DFT results

compound & symmetry & functional & remark & enthalpy of mixing ΔH$_{mix}$ from the P$\bar{4}$m2 end members HfZr$_3$O$_8$ and HfTi$_3$O$_8$ [meV/atom] \\
\hline
ordered Hf$_{0.25}$Zr$_{0.5}$Ti$_{0.25}$O$_2$ & Pmm2, No. 25 & PET-MAD-S 1.6 (machine-learned potential) & doubtful: the cell and its end members may not have kept one structure & 27.39 \\